C$_2$PbSi (P3m1, trigonal), P3m1 order with 12% unlike pairs
functional: DFT (LDA)
heat of formation: 0.82 eV/atom

O$_4$ScTa (Pnc2, orthorhombic)
functional: DFT-HSE06
computed E$_g$: 5.19 eV